* bare monoclinic HfO2(-111), Ti atom (in Cl3Ti; bonded to 3 Cl, and to 2 O of the surface) of the adsorbed product of the step TiCl3* → TiCl2* + Cl* (earlier: TiCl4 dissociates at its bond to Cl), coverage 0.76 per nm²: r2SCAN+rVV10 (remark: the product may have lower forms) length of the shortest titanium–chlorine bond 2.21 Å, distance from Ti to its farthest bonded Cl neighbor 2.98 Å, minimum Ti–O bond distance to the substrate 1.78 Å, maximum bond length r_max(Ti–O_surf) 1.80 Å, vertical distance above the highest heavy atom of the adsorbate-free surface 1.2 Å
* (111) facet of MgO, hydroxylated to 13.1 bridging OH per nm², Ti atom (in Cl3Ti; bonded to 3 Cl, and to 3 O of the surface) of the adsorbed product of the step O-H* + TiCl4 → O-TiCl3* + HCl, surface coverage 1.09 nm⁻²: r2SCAN+rVV10 (remark: the product may have lower forms) length of the shortest titanium–chlorine bond 2.29 Å, distance from Ti to its farthest bonded Cl neighbor 2.46 Å, minimum Ti–O bond distance to the substrate 1.77 Å, maximum bond length r_max(Ti–O_surf) 2.18 Å, vertical distance above the highest heavy atom of the adsorbate-free surface 1.4 Å